Calculated properties

At the SevenNet-0 (machine-learned potential) level, monoclinic Ta₄Ti₃C₇ (Cm) shows a formation energy of -0.8 eV per atom.